DFT results

crystal  symmetry  system  measured  method  remark  result
N3 Nb3 Sc1  #221  -  -  r2SCAN meta-GGA  -  total magnetic moment per atom 0.00 μ_B/atom
Be3 Ca1 O4  #190  -  -  r2SCAN meta-GGA  -  calculated density 2.80 g cm⁻³; decomposition energy ΔEd (compound minus competing phases) 78 meV atom⁻¹; crystal binding energy relative to isolated atoms 6.07 eV atom⁻¹
kyanite (Al2SiO5)  #2  -  density = 3.675 g/cm³ (kyanite, X-ray density)  r2SCAN meta-GGA  -  calculated density 3.67 g cm⁻³; decomposition energy ΔEd (compound minus competing phases) -6 meV atom⁻¹; crystal binding energy relative to isolated atoms 6.45 eV atom⁻¹
ordered Sn0.75Ge0.25O  #99  -  -  Meep, on r2SCAN with the gap of HSE06  -  wire-grid polarizer extinction ratio at 248 nm 38.9 dB; wire-grid transmission for the passed polarisation at 248 nm 43 %
Bi3 O11 Rh3  #201  -  -  r2SCAN meta-GGA  the magnetic order is undecided  maximum local magnetic moment 0.34 Bohr magnetons; μ_0M_s 0.00 T; magnitude of the spin polarization at the Fermi level 0.00 %; energetic preference for ferromagnetism over the lowest-lying alternative ordering -9 meV per magnetic atom
BaBeI4  Pnma  -  -  HSE06 hybrid DFT  -  theoretical bandgap energy 4.43 eV
ZrNb2SnH6  I4/mmm  -  -  r2SCAN meta-GGA  -  α²F-weighted log-average phonon energy from r2SCAN 15.8 meV; London magnetic penetration depth of the defect-free crystal from r2SCAN 81 nm; clean-limit coherence length (r2SCAN) 66 nm; relative width of the superconducting gap distribution on the Fermi surface (r2SCAN functional) 43 %; λep⟨(ħω)²⟩ with the r²SCAN functional 1125 meV²; thermodynamic critical field Hc at 0 K 47 mT
Cd2 Hf1 Nb1 O6  #146  -  -  HSE06 hybrid DFT  -  heat of formation -2.37 eV atom⁻¹
ZnAl4As4S  R3m  -  -  r2SCAN meta-GGA  -  atomic volume 22.3 Å3/atom
As1 Cd2 In1 Mg2 Se4  #160  bands: hse06, direction: fastest, kelvin: 300, field: 100, length: 50  -  ensemble Monte Carlo (on r2SCAN's valleys corrected by HSE06)  -  average electron velocity over the first 50 nm at 100 kV/cm 3.84 10⁷ cm/s; MC-simulated electron mobility μn along the applied field 1400 cm2/V·s
S2 Se1 Zn3  #44  -  -  HSE06 hybrid DFT  -  theoretical bandgap energy 2.92 eV
Nd1 S2 Tl1  #166  -  -  HSE06 hybrid DFT  4f levels left out  theoretical bandgap energy 2.17 eV